Calculated properties

Formula; Symmetry; Case; Method; Remark; Result
Al(C2H5)F adsorbed on the Al/Ni-terminated NiAl(110) surface; -; -; rev-vdW-DF2; -; "shortest Al–Ni bond length between adsorbate and surface 2.46 angstrom; shortest adsorbate-surface Al-Al bond length 2.75 angstrom; shortest F–Al bond length between adsorbate and surface 1.93 angstrom; length of the Al–C bond in the adsorbed state 1.96 angstrom; length of the C–H bond in the adsorbed state 1.10 angstrom; C–C bond distance in the adsorbate 1.53 angstrom"
1L CdBr2 on 1L InSe with parallel alignment and AbbA-CaB stacking order; -; anion positions in capital letters, lowest plane first, strained to remove the lattice mismatch; HSE06 on r2SCAN+rVV10 geometries; not checked against measurements; calculated band-gap energy 2.4 eV
low-density amorphous structure of InGaZnO4 at 4.75 grams per cubic centimetre; -; "In atom (bonded to 5 O; 2.54 Å from the defect) at interstitial H (charge -1; as a hydroxyl; nearest metals Ga at 2.4 Å, Zn at 2.5 Å, In at 2.5 Å, Zn at 3.0 Å and In at 3.0 Å)"; HSE06 on r2SCAN geometries; "such values missed their lab check, which had only other elements; a learned potential made the glass; it may ionize in a larger cell; metals trap two of the electrons, and in HSE06 such forms are almost never as stable as charge +1"; ¹¹⁵In quadrupolar coupling constant C_Q 130 MHz
aqueous cleavage of the Si-O bond of Si(OPO(OH)2)(OSiH3)2-OSiH3 (a cluster model of SiO2) by HF2⁻; -; 3 extra explicit H2O, [etchant] = 1 M, associative pathway; r2SCAN-D4/SMD//B3LYP-D4; this method missed its lab check; "reactant-complex free energy at 25 °C, referenced to the free reactants -28.4 kJ/mol; Gibbs energy of activation for TS1 measured from the separated reactants (Si-F formation and H transfer, 25 °C) -2.0 kJ/mol; ΔG(INT1, adduct) at 25 °C relative to separated reactants -14.4 kJ/mol; ΔG‡ of TS2 (2 H transfers) measured from the separated reactants at 25 °C -9.5 kJ/mol; G_rel of intermediate 2 (adduct, 25 °C, reference: reactants at infinite separation) -7.3 kJ/mol; ΔG(separated reactants → Si-O cleavage TS3) at 25 °C -2.8 kJ/mol"
bare W(110) surface; -; "C atom (in C2H5Zn; bonded to 2 H, C and Zn) of reacted ZnEt2 (split into C2H5Zn (on W) and C2H5 (on W)), surface coverage 0.88 nm⁻²"; r2SCAN+rVV10; other products may be lower; "shortest C–H bond length 1.09 angstrom; max. C-H bond distance 1.10 angstrom; C-C bond distance 1.53 angstrom; bond distance R(C–Zn) 1.96 angstrom; vertical offset Δz from the highest non-H atom of the pre-adsorption surface 4.0 angstrom"
monoclinic HfO2; P21/c; interstitial H next to interstitial O, in its lowest form at each charge; r²SCAN; not checked against measurements; "(+/−) level relative to the valence band maximum 1.25 eV; ∂(ε(+1/-1) − E_VBM)/∂P 10 meV/GPa; linear pressure coefficient of E_CBM − ε(+1/-1) -5 meV/GPa"
the reaction CH2CCCHCHC* + O* → CHCCCHCHC* + OH* on Rh(211); -; -; harmonic transition-state theory on rev-vdW-DF2; this method missed its lab check on barriers; "log₁₀(k1/s⁻¹), forward step, per site with θ = 1 for each adsorbed reactant, T = 200 °C 2.2; log₁₀(k1/s⁻¹), forward step, per site with θ = 1 for each adsorbed reactant, T = 300 °C 4.1; log₁₀(k1/s⁻¹), forward step, per site with θ = 1 for each adsorbed reactant, T = 400 °C 5.5; lg(k_rev/s⁻¹) at 300 °C, site-normalised, unit coverages 1.9"
SiH3OC(CH3)(CHC(CH3)(O)) adsorbed on Co(0001); -; -; rev-vdW-DF2; "this method missed its lab check on binding energies; a lower, chelated state may have been missed; some starts fell apart, so it may be short-lived"; "harmonic Gibbs free energy of adsorption at 10 Pa and 200 °C 0.38 eV; harmonic Gibbs free energy of adsorption at 10 Pa and 300 °C 0.65 eV; harmonic Gibbs free energy of adsorption at 10 Pa and 400 °C 0.91 eV"
electron-induced dipolar dissociation of gaseous TeBr(NH2) into TeBr⁺ and NH2⁻; -; -; ωB97M-V//ωB97X-D3(BJ); not checked against measurements; minimum energy thermochemically required for the reaction at 0 K 10.32 eV
O-transfer step from adsorbed CH3O to the Mo(110) surface, CH3O* → CH3* + O*; -; -; r2SCAN+rVV10//rev-vdW-DF2; "the same calculation in rev-vdW-DF2 missed its lab check; a stray imaginary mode, so a lower structure may lie near"; barrier height from the adsorbed reactant to the transition state 1.34 eV
alpha-quartz GeO2; P3121; vacancy of Ge, charge -2, atom: Ge with 5 O at 1.80 to 1.91 Å and 1 Ge at 2.70 Å, 1.9 Å from the defect; r2SCAN ΔSCF; such values missed their lab check; "Ge 2p core-level shift relative to the perfect crystal -1.63 eV; initial-state contribution to the Ge 2p core-level shift relative to the perfect crystal -1.54 eV; screening contribution to the Ge 2p binding-energy shift with respect to the pristine crystal -0.09 eV"
Na atom dissolved interstitially in amorphous Al3O3N; -; charge state q = +1, electron chemical potential at midgap, average over the cells' most stable sites; PBEsol on r2SCAN geometries; "not checked against measurements; a learned potential made the glass; the glass settled further in some cells"; "incorporation energy with respect to bulk Na -0.90 eV; solution energy referenced to the isolated Na atom -2.06 eV"